{"formula": "(100)-oriented tetragonal HfO2 film (P42/nmc) sandwiched between short-circuited nitrogen-terminated TiN(111) electrodes", "case": "8 cation planes thick, clamped to the polar phase's lattice, pseudocubic indices, fourfold axis in the plane along the polar phase's long axis, rock-salt TiN strained to fit the film, abrupt single-domain model, at the wider of its two interfaces", "xc": "r²SCAN+rVV10", "remark": "not checked against measurements; an electrode reconstructed; the film reconstructed here", "interface distance d from the film's terminal cations to the electrode's first atomic layer [Å]": 3.24, "out-of-plane buckling of the electrode's atomic layer adjacent to the film [Å]": 0.30, "Bader charge summed over the near half of the electrode, per interface area [e/nm²]": 0.46, "average atoms-in-molecules (AIM) charge q(O) of the film's outermost oxygen [e]": -1.29, "z(outermost O) − z(outermost cations) in the film (z pointing outward) [Å]": 0.91}
{"formula": "the reaction SiH3Cl* → SiH2Cl* + H* on Si-terminated MnP-type RhSi(011) (axes b < a < c) precovered with 4.4 PF3 per nm²", "case": "1.58 nm² cell", "xc": "optB88-vdW//rev-vdW-DF2", "remark": "the same calculation in rev-vdW-DF2 missed its lab check on clean surfaces' barriers; an adsorbed state may be short-lived", "activation barrier relative to the adsorbed reactant [eV]": 0.28}
{"formula": "bare ruthenium (10-10) facet", "case": "etch step SF6(g) → 2 F (each on 2 Ru) + SF4 (on 1 Ru), where the SF4 is held only through its F, with no bond from its S to the surface (SF6 breaking its S-F bond), simulation cell with a 0.92 nm² cross-section parallel to the surface", "xc": "r²SCAN+rVV10", "remark": "its electronic state is in doubt; r2SCAN+rVV10's magnetism here may be an artefact", "zero-point correction to the activation barrier from the adsorbed state [eV]": -0.10, "zero-point energy change upon adsorption prior to reaction [eV]": 0}
{"formula": "Ti(N(CH3)2)3Cp adsorbed on Si-terminated C54-TiSi2(111) precovered with 17.6 Ti per nm²", "case": "1.82 nm² of surface per periodic cell", "xc": "RPBE//rev-vdW-DF2", "remark": "the same calculation in rev-vdW-DF2 missed its lab check on clean surfaces", "formation energy E_f with respect to Ti(N(CH3)2)3Cp(g) [eV]": -0.95}